Computed values

r2SCAN+rVV10 gives the reaction Ru(EtCp)2 → C14H17Ru* + H* (by C-H scission; Ru(EtCp)2 = bis(ethylcyclopentadienyl)ruthenium) at a full inhibitor layer of ethanethiol (bound by EtSH → C2H5S* + ½ H2; 6.3 per nm²) on clean Ru(0001) surface (1.57 nm² cell) (remark: an unconfirmed saddle) a reacting C-H distance at the transition state of 1.62 angstrom, a reacting H-Ru distance at the transition state of 2.11 angstrom and a reacting C-Ru distance at the transition state of 2.44 angstrom. r2SCAN+rVV10 predicts that the reaction Mo(cht)(CO)3 → C10H7MoO3* + H* (by C-H scission; Mo(cht)(CO)3 = tricarbonyl(cycloheptatriene)molybdenum) at a full inhibitor layer of trimethoxy(propyl)silane (bound by Si(nPr)(OMe)3 → SiC5H13O2* + CH2O* + ½ H2; 2.0 per nm²), less one molecule per cell, on clean W(110) surface (1.48 nm² cell) (remark: the reference layer relaxed to a lower form) has a reacting C-H distance at the transition state of 1.62 angstrom, a reacting H-W distance at the transition state of 1.78 angstrom and a reacting C-W distance at the transition state of 2.31 angstrom.